Simulation summary

Q: What does SevenNet-0 (machine-learned potential) give for MgZnTi2O6 in R3?
A: The energy of mixing from ZnTiO3 and MgTiO3 in the R-3 structure is -2.326 meV/atom.